DFT results

We ran PBE0 on Zn(Cd) (site 4 of 6) in Cd6MgSeTe6 (R3m) (16.7% Zn) and found that its calculated largest Eg near the Fermi energy is 2.229 eV and its calculated E_LUMO − E_HOMO is 2.229 eV.

We ran SCAN+rVV10 on a neutral H interstitial in In3Ga4AlAs8 (Amm2) (32-atom cell, from the pure elements) (remark: doubtful: it includes the strain energy of another functional's geometry) and found that its formation enthalpy is 1.5 eV.

When tetragonal CuSrO2 is calculated with PBEsol+DMFT, the largest screened d-shell local moment in the paramagnetic phase is 0.163 μ_B and the largest instantaneous d-shell magnetic moment is 0.749 μ_B.

When CoRb2O3 (Cmce) is calculated with WC (remark: not the ground state), the N(E) within ~0.4 eV of EF is 0.619 states/eV per atom, the spin polarisation of the electronic states near the Fermi level is -34.46 % and the maximum site-projected spin moment is 1.021 μ_B.

When MnRb2F5 (P4/mmm) is calculated with GGA-PBEsol (remark: not the ground state), the GH is 10.74 GPa, the aggregate Young's modulus Y (VRH) is 27.81 GPa, the C11 is 40.05 GPa, the C12 is 5.38 GPa, the C13 is 13.21 GPa and the C33 is 70.78 GPa.

When the (10-11) surface of Ta7Ir6 (R-3m) (8.9 Å film) is calculated with HSE03, the work function φ is 4.5 eV.

We ran GGA-PBEsol on Ru5Ir4 (I4/mmm) and found that its lowest ω_opt(Γ) (< 0 if imaginary) is 132.2 cm^-1.

When FeMn4CoPt4 (Amm2) is calculated with r²SCAN, the magnetic moment is 2.2 μB/atom.

We ran LAK on B substituting for Ge in MgGeAs2 (I-42d) (1 in 8) and found that its calculated largest Eg near the Fermi energy is 1.638 eV and its calculated E_LUMO − E_HOMO is 0.000 eV.

We ran WC on ZnCd2SeTe2 (Cmc2_1) (remark: doubtful: it includes the strain energy of another functional's geometry) and found that its ΔEf is -0.4 eV per atom.

We ran GGA-PBEsol on La(Ta) in Ta2Zn3O8 (C2/c) (1 in 4) and found that its lattice parameter along the a axis is 9.028 Å, its b is 8.556 Å, its unit-cell edge length c is 9.752 Å, its ⟨dNN⟩ (dopant site, 6-fold coordination) is 2.356 Å and its lattice volume change on a per-atom basis is 4.309 %.

When the (1 0 0) surface plane of Fe4YGe2 (P4_2/mnm) (10.7 Å film) is calculated with GGA-PBEsol, the N(E) within ~0.2 eV of EF is 0.771 states/eV per atom, the spin polarisation of the electronic states near the Fermi level is -14.57 % and the maximum site-projected spin moment is 2.076 μ_B.

We ran PET-OMat-S (machine-learned potential) on Co5NbTi4 (P4/mmm) (remark: without LO-TO splitting) and found that its highest optical phonon frequency at Γ is 303 cm^-1.

When NiIr2Sc3 (P4/mmm) is calculated with WC, the N(E) within ~0.2 eV of EF is 0.440 states/eV per atom.

We ran GGA-PBEsol on Al3Fe6Zr2Hf (Immm) and found that its crystal density is 8.088 g/cm3, its mean nearest-neighbour distance is 2.580 Å, its lattice parameter along the a axis is 4.221 Å, its b is 5.970 Å, its unit-cell edge length c is 12.66 Å and its mean bond length at the Hf site for 8-fold coordination is 2.583 Å.

When a neutral H interstitial in ScPdCuSn (F-43m) (32-atom cell) is calculated with r²SCAN, the N(E) within ~0.4 eV of EF is 0.303 states/eV per atom.

We ran vdW-DF2 on the (1 0 0) surface plane of InZrSc (I4mm) (6.6 Å film) and found that its work function φ is 3.8 eV.

We ran r²SCAN+SOC on W(V) (site 2 of 4) in V4Ta3HfC8 (Pm) (1 in 8) and found that its N(E) within ~0.4 eV of EF is 0.402 states/eV per atom.

When La(Y) (next to 2 Ir and 4 Te) in IrY4Te3 (Cmmm) (1 in 16) is calculated with r²SCAN, the lattice parameter along the a axis is 8.849 Å, the b is 12.39 Å, the unit-cell edge length c is 4.219 Å, the ⟨dNN⟩ (dopant site, 6-fold coordination) is 3.125 Å and the lattice volume change on a per-atom basis is 0.789 %.

We ran HSE on the (0 0 1) surface plane of Ni2Co (Immm) (14.7 Å film) (remark: doubtful: it includes the strain energy of another functional's geometry) and found that its γ_surf is 2.0 J/m^2.

When ordered Cd0.2Zn0.8S0.8Se0.2 (I-4m2) is calculated with r²SCAN, the ΔEf is -0.9 eV per atom.

We ran r²SCAN on the (1 1 0) surface plane of Zn2Au2Mg3 (Cmmm) (11.9 Å film) and found that its γ_surf is 1.1 J/m^2.

We ran HSE on the (100) surface of V7Cr (I4/mmm) (6.2 Å film) (remark: doubtful: it includes the strain energy of another functional's geometry) and found that its γ_surf is 2.8 J/m^2.

We ran sX-LDA on the (0 0 1) surface plane of potassium dichloroiodate(I) (C2/c) (4.3 Å film) and found that its calculated energy band gap is 3.4 eV.

We ran r²SCAN on neutral vanadium on the Ga site (site 2 of 2) in SnGa3V12 (Pmmm) (32-atom cell, from the pure elements) and found that its formation enthalpy is 0.5 eV.

We ran HSE on a film with its surfaces parallel to the (11-20) planes of titanium(II) selenide (about 8 Å thick, with Te for the outermost Se) (remark: doubtful: this k-mesh is coarse for a metal) and found that its work function φ is 4.1 eV.

When CuPd3 (P6_3/mmc) is calculated with GGA-PBEsol (remark: without LO-TO splitting), the highest optical phonon frequency at Γ is 247 cm^-1.

When a film with its surfaces parallel to the (101) planes of SnGaMg4 (about 11 Å thick ({111} on the underlying cubic axes)) is calculated with r²SCAN (remark: doubtful), the N(E) within ~0.2 eV of EF is 0.470 states/eV per atom.

When the (1 0 0) surface plane of AuCsTe2Se (C2/c) (9.7 Å film) is calculated with LDA, the ionization potential is 4.6 eV.

When Ga(C) in PtK2C6N6 (P-31m) (1 in 18) is calculated with HSE12, the calculated E_LUMO − E_HOMO is 3.091 eV, the net spin magnetization integrated over the cell is 1 μ_B and the maximum site-projected spin moment is 0.658 μ_B.

We ran HISS on the (11-20) surface of KScSe2 (R-3m) (3.9 Å film) and found that its calculated smallest direct gap is 3.749 eV.

When ordered Sn0.25Ge0.75Te (Pm) is calculated with rev-vdW-DF2, the calculated largest Eg near the Fermi energy is 0.364 eV and the calculated E_LUMO − E_HOMO is 0.364 eV.